Within r²SCAN, a W interstitial in wurtzite GaN (P6<sub>3</sub>mc) (charge +4, atom: N with 1 W at 1.78 Å and 3 Ga at 2.02 to 2.18 Å, 1.8 Å from the defect) is found to have a ground-state q<sub>Bader</sub>(N) of -1.36 e and a N Bader charge variation ΔQ with respect to the perfect lattice of 0.25 e. Ge on Al's site next to interstitial N in wurtzite AlN (P63mc) (charge -2) was studied in r²SCAN, where its mean Bader charge per atom for 3 N atoms lying 3.1 Å from the defect center equals -2.39 e, its Al Bader charge (one atom, 3.5 Å from the defect center) equals 2.40 e, its N Bader charge (one atom, 3.6 Å from the defect center) equals -2.41 e, its Al Bader charge (one atom, 3.6 Å from the defect center) equals 2.41 e, its Al Bader charge (one atom, 3.9 Å from the defect center) equals 2.41 e and its mean Bader charge per atom for 2 N atoms lying 4.4 Å from the defect center equals -2.40 e. Within r²SCAN on r²SCAN+rVV10 geometries, an N atom (bonded to 2 C and Ti; N-C 1.45 Å, N-Ti 1.99 Å) of intact adsorbed Ti(NMe2)4 on bare RuAl(110) (coverage 1.00 per nm²) (remark: the hole is probably overscreened in this small cell; a charge-transfer final state, so the main line may lie higher) is found to have a Bader charge of N with the core hole (hole charge included) of -1.17 e and a core-hole-induced increase in the adsorbate's Bader electron count (overestimates CT) of 0.73. A surface N atom (bonded to 3 H and Si; donating 2 H bonds to Cl, donating an H bond to N; 0.9 Å below the adsorbate-free surface's top heavy atom) beside intact adsorbed TaCl5 on amorphous Si<sub>3</sub>N<sub>4</sub> surface with 4.3 NH<sub>2</sub> and 4.3 NH groups per nm² (at a coverage of 0.86/nm²) was studied in r²SCAN on r²SCAN+rVV10 geometries (remark: one small patch, and a learned potential made the glass; the surface is metastable, as it has a lower form; a bond of the surface opens), where its ground-state partial charge on N from Bader analysis equals -1.56 e and its Bader charge of N with the core hole (hole charge included) equals -1.49 e. An N atom (bonded to 2 C and Si, and to Ru of the surface; one of 3 alike) of intact adsorbed SiH(NMe2)3 on adsorbate-free Ru (0001) facet (at a coverage of 0.99/nm²) was studied in r²SCAN on r²SCAN+rVV10 geometries (remark: at best metastable, as a reacted form is lower), where its ground-state partial charge on N from Bader analysis equals -1.45 e, its Bader charge of N with the core hole (hole charge included) equals -1.31 e and its core-hole-induced increase in the adsorbate's Bader electron count (overestimates CT) equals 0.62. An N atom (in C6H18MoN3; bonded to 2 C and Mo; one of 3 alike) of reacted Mo(NMe2)4 (split into C6H18MoN3 (on O) and C2H6N (on Si)) on dried a-SiO<sub>2</sub> slab with a free OH coverage of 1.4 nm⁻² and strained Si exposed at the surface (at a coverage of 0.69/nm²) was studied in r²SCAN on r²SCAN+rVV10 geometries (remark: one small patch, and a learned potential made the glass; the surface is metastable, as it has a lower form; other products may be lower), where its ground-state partial charge on N from Bader analysis equals -1.15 e, its Bader charge of N with the core hole (hole charge included) equals -1.15 e, its core-hole-induced increase in the adsorbate's Bader electron count (overestimates CT) equals 0.17 and its highest minus lowest initial-state N 1s core-level shift (CLS) among like atoms equals 0.36 eV. Within r²SCAN on r²SCAN+rVV10 geometries, a surface N atom (bonded to 5 Ti, and to Si of the adsorbate; level with the adsorbate-free surface's top heavy atom) beside intact adsorbed Si2H6 on TiN(100) (clean surface) (at a coverage of 0.86/nm²) is found to have a ground-state partial charge on N from Bader analysis of -2.03 e and a Bader charge of N with the core hole (hole charge included) of -1.64 e. Within r²SCAN, a N–vacancy defect pair (N<sub>C</sub>–v<sub>C</sub>) in 4H-SiC (4H polytype, charge +1, on the C site with 4 Si at 1.89 Å and the C site with 4 Si at 1.88 to 1.90 Å, atom: N with 4 Si at 1.88 to 1.90 Å, part of the defect) is found to have a ground-state q<sub>Bader</sub>(N) of -2.32 e. Within r²SCAN on r²SCAN+rVV10 geometries, an N atom (in C4H13NSi2; bonded to H and 2 Si, and to Rh of the surface) of reacted SiMe3(NHSiMe3) (split into C4H13NSi2 (on Rh) and 2 × CH3 (on Rh)) on bare Rh(111) (coverage 1.01 per nm²) (remark: other products may be lower) is found to have a ground-state partial charge on N from Bader analysis of -1.83 e, a Bader charge of N with the core hole (hole charge included) of -1.56 e and a core-hole-induced increase in the adsorbate's Bader electron count (overestimates CT) of 0.73. Interstitial N in beta-Ga2O3 (C2/m) (charge -1, on the O site with 3 Ga at 1.84 to 1.94 Å, atom: N with 1 O at 1.44 Å and 3 Ga at 1.91 to 1.99 Å, part of the defect) was studied in r²SCAN, where its ground-state q<sub>Bader</sub>(N) equals -0.88 e. A missing B atom in BN (F-43m) (defect charge of -3) was studied in r²SCAN, where its mean Bader charge per atom for 4 N atoms lying 1.7 Å from the defect center equals -2.20 e and its mean Bader charge per atom for 12 B atoms lying 2.5 Å from the defect center equals 2.20 e. Within r²SCAN on r²SCAN+rVV10 geometries, an N atom (in C8H25N4Zr; bonded to H, 2 C and Zr; donating an H bond to O) of reacted Zr(NMe2)4 (turned into C8H25N4Zr (with H from the slab, on O)) on Si(100)-(2×1), with one OH and one H on each dimer, and every OH on the same side of the row (coverage 0.85 per nm²) (remark: other products may be lower) is found to have a ground-state partial charge on N from Bader analysis of -1.21 e, a Bader charge of N with the core hole (hole charge included) of -1.22 e and a core-hole-induced increase in the adsorbate's Bader electron count (overestimates CT) of 0.10.